SiF₂I* → SiFI* + F* on the Si-terminated CoSi₂(111) surface; harmonic transition-state theory on optB88-vdW//rev-vdW-DF2 (remark: the same calculation in rev-vdW-DF2 missed its lab check on barriers); log10 k_f(200 °C) in s⁻¹: 6.7; log10 k_f(300 °C) in s⁻¹: 7.7; log10 k_f(400 °C) in s⁻¹: 8.5; lg(k_rev/s⁻¹) at 300 °C, site-normalised, unit coverages: 11.0
the reaction CH3NCCH* → CH3N* + CHC* on Al-terminated RuAl(100); rev-vdW-DF2 (remark: this method missed its lab check); activation energy from the adsorbed reactant: 1.19 eV
Mn impurity at the fcc-Cu Σ13(320)[001] STGB, one solute atom per 0.69 nm²; DFT-r2SCAN (remark: not checked against measurements); surface binding energy of the solute relative to a substitutional site in bulk Cu, negative for binding, at the most stable site on either fracture surface: -0.24 eV
a-In-Ga-O (cation ratio In:Ga = 1:2), O atom (bonded to 1 In and 2 Ga; to 1 In and 3 Ga without the defect; 2.79 Å from the defect) at an O vacancy (charge 0; the missing O was bonded to 2 In and 2 Ga; nearest metals Ga at 1.8 Å, In at 1.8 Å, Ga at 2.2 Å, In at 2.8 Å and Ga at 3.5 Å); LAK on r²SCAN geometries (remark: such values missed their lab check; a learned potential made the glass; includes a lasting rearrangement of the glass); ¹⁷O quadrupolar coupling constant C_Q: -2.39 MHz
the gas-phase dissociative ionization e⁻ + RhMe(CO)2 → Rh(CO)2 + CH3⁺ + 2 e⁻; r²SCAN-D4//ωB97X-D3(BJ) (remark: not checked against measurements); thermodynamic energy threshold E_thr at 0 K: 12.34 eV
copper dialuminide (CuAl₂) (space group I4/mcm, no. 140), sulfur trapped by the aluminum vacancy, S next to 4 Al and 2 Cu; DFT-r2SCAN (remark: rough, from a coarse k-mesh); Ω_rel: 7.1 Å3
non-crystalline SiO₂ with 4.1 surface OH groups per square nanometer, reaction O-H* + Mo(NtBu)2(NMe2)2 → O-Mo(NtBu)2(NMe2)* + HNMe2 (Mo(NtBu)2(NMe2)2 = bis(tert-butylimido)bis(dimethylamido)molybdenum) at a full inhibitor layer of trimethoxy(propyl)silane (bound by Si(nPr)(OMe)3 + H* → SiC5H13O2* + CH4O; 2.8 per nm²), less one molecule per cell,, 1.45 nm² cell, gas at 10 Pa; transition-state theory on r²SCAN+rVV10 (remark: not checked against measurements; one patch of a glass that a learned potential made; the slab has a lower form; with estimated vibrations); log10(net TOF / s⁻¹) at 150 °C, without competing reactions: -4.6; log10(net TOF / s⁻¹) at 250 °C, without competing reactions: -4.9; log10(net TOF / s⁻¹) at 350 °C, without competing reactions: -5.0
W(110) (clean surface), reaction Mo(NMe2)4 → Mo(NMe2)3* + NMe2* (Mo(NMe2)4 = tetrakis(dimethylamido)molybdenum), 1.13 nm² cell; r²SCAN+rVV10 (remark: other bonds change too); Bader charge on the reacting Mo atom in the transition state: 1.09 e; Bader charge on the reacting N atom in the transition state: -1.16 e
antiperovskite AlY₃C, r2SCAN structure; DFT-HSE06 (remark: its Fermi surface is small, so slight doping could change this greatly); G/A (ballistic) across (001): 0.0377 ×10¹⁵ S/m²; G/A (ballistic) across (110): 0.0343 ×10¹⁵ S/m²; G/A (ballistic) across (111): 0.0348 ×10¹⁵ S/m²
germanium (Ge), Ni interstitial, neutral; HSE06 (partly with r²SCAN force constants) + T-matrix (remark: not checked against measurements; rough, as an atom is too loosely held to be harmonic); resonance frequency for phonon scattering: 1.6 THz
Si0.5Ge0.5(100)-(2×1), with one H on each dimer atom, etch step (*Ge)2Si(OH)2 + H2O(g) + H2O(g) → (*Ge)Si(OH)3 + *GeH + H2O(g) (H2O breaking the Si-Ge back bond, with a second H2O as the proton's relay; once the site has reacted with 1 H2O), at the Si that starts bonded to O at 1.64, O at 1.65, Ge at 2.38 and Ge at 2.39 Å, whose 2.38 Å bond breaks, 1.22 nm² cell; HSE06-D3(BJ)//r²SCAN+rVV10 (remark: r2SCAN+rVV10 missed its lab check on barriers; a higher saddle may lie on the way; one random arrangement of the alloy; the saddle covers only part of the step); activation energy from the adsorbed state: 1.36 eV; transition-state energy relative to the separated reactants: 0.32 eV; energy barrier for the back reaction from the adsorbed product complex: 1.20 eV
sinoite (disilicon dinitride oxide), Sn replacing Si, net spin 1 μB at charge -1 and 0 μB at charge -2; DD-r²SCAN (remark: one charge is never the lowest (negative U); one vibration describes it poorly; such values missed their lab check); Huang–Rhys factor on the q = -1 potential energy surface, starting from the q = -2 structure: 68; effective vibrational energy ħΩ of the charge -1 state along the -1/-2 configuration coordinate: 31 meV; Huang–Rhys factor on the q = -2 potential energy surface, starting from the q = -1 structure: 38; effective vibrational energy ħΩ of the charge -2 state along the -1/-2 configuration coordinate: 48 meV; 0 K emission peak width (FWHM) for capture of a VBM hole by the -2 charge state: 0.59 eV
initially bare Si(100), with buckled dimers (p(2×2)), then modified (added F: 8.5 per nm²), recoil ejection of F from the surface, kick along the outward normal to the F atom, which has 1 F-Si bond to the surface and is outermost, 1.18 nm² cell at 0 K, one trajectory after a recoil of 6.833 eV; r²SCAN molecular dynamics; displacement of F along the outward surface normal after 6.78 fs: 0.53 angstrom; displacement of F along the outward surface normal after 15.08 fs: 1.06 angstrom; displacement of F along the outward surface normal after 25.89 fs: 1.59 angstrom; displacement of F along the outward surface normal after 37.49 fs: 2.02 angstrom; displacement of F along the outward surface normal after 54.84 fs: 2.54 angstrom; displacement of F along the outward surface normal after 74.4 fs: 3.04 angstrom
the reaction TiCpNCl2* → TiCpNCl* + Cl* on N/Ti-terminated TiN(100); r²SCAN+rVV10//rev-vdW-DF2 (remark: this method puts whole depositions too far uphill); energy of reaction with all species adsorbed separately: -0.35 eV
monoclinic HfO2 (space group P21/c), Be on Hf's site, net spin 0 μB at charge 0 and 1 μB at charge -1, in a metastable form at charge -1; HISS (remark: it has rearranged away from the named sites; the same atoms are lower as another defect; a lower electronic state was found; one charge is never the lowest (negative U); the carrier changes its orbital on the way; one vibration describes it poorly; from an extrapolated curve; such barriers missed their lab check, and real ones can be far lower); classical electron-capture energy barrier from the crossing of the configuration-coordinate curves, initial charge 0: 0.04 eV
4H-SiC (P63mc) with P on 1.56% of the Si sites (7.6×10²⁰ cm⁻³), periodic array of neutral dopants, site beside 4 C (quasi-cubic), at the undoped r2SCAN lattice, site symmetry 3m, no spin-orbit coupling; HSE06 on r²SCAN geometries (remark: not checked against measurements; another form is close in energy, and other methods may prefer it); rigid-band E_F − E_CBM of the pure host at equal electron concentration: 0.288 eV; density of states at E_F with the host bands unperturbed and E_F shifted to give the same electron concentration: 5.6e+21 per eV per cm³